Compound  Symmetry  Case  Functional  Nearest C–Co separation [Å]  C offset from the nearest ideal Co position [Å]  Carbon hopping distance [Å]
cobalt metal  P6₃/mmc  interstitial carbon diffusion, FM order, highest TS for 3D diffusion, CN(C–Co) = 4  RPBE  1.73  1.37  1.77